beta-Si3N4 (space group P6_3/m), tin atom occupying a silicon lattice site (SnSi), charge -1, spin 1/2, about Cs symmetry, nucleus: N with 2 Si at 1.68 Å and 1 Sn at 2.03 Å, 2.03 Å from the atom with the most spin; r2SCAN on HSE06 geometries (remark: this charge is never the stable one); ¹⁴N nuclear quadrupole coupling constant: -1.75 MHz; atomic spin population (Voronoi partitioning): 0.166 electrons
GaN, antisite gallium on the nitrogen sublattice (GaN), charge 0, spin 1, about C3v symmetry, nucleus: N with 4 Ga at 1.92 to 1.97 Å, 3.39 Å from the atom with the most spin, mean of 3 alike; PBEsol on HSE06 geometries (remark: the sign means little, as η is near 1); ¹⁴N nuclear quadrupole coupling constant: 0.50 MHz
sinoite (Si2N2O), titanium atom occupying a silicon lattice site (TiSi), charge -2, spin 1, about C1 symmetry, nucleus: N with 2 Si at 1.64 Å and 1 Ti at 2.08 Å, 2.08 Å from the atom with the most spin; r2SCAN on HSE06 geometries (remark: this charge is never the stable one; the ground state is unsure); ¹⁴N nuclear quadrupole coupling constant: 1.17 MHz; atomic spin population (Voronoi partitioning): 0.052 electrons
AlN, nitrogen vacancy (VN), charge +2, spin 1/2, about C3v symmetry, nucleus: N with 4 Al at 1.82 to 1.93 Å, 3.17 Å from the atom with the most spin, mean of 3 alike; r2SCAN on HSE06 geometries; ¹⁴N nuclear quadrupole coupling constant: 0.36 MHz; atomic spin population (Voronoi partitioning): 0.018 electrons